Computed values

crystal & symmetry & functional & interband ε2 at 3 eV & interband ε2 at 5 eV \\
\hline
Pt₅Pd₂Zr & Fmmm & r²SCAN & 12 & 7.7 \\